Computed values

| formula | functional | remark | grain boundary energy [J/m²] |
|---|---|---|---|
| Σ3(44-5)/(-2-27)[1-10] asymmetric tilt boundary of body-centered cubic molybdenum | GGA-PBEsol | the same calculation in r2SCAN missed its lab check | 0.897 |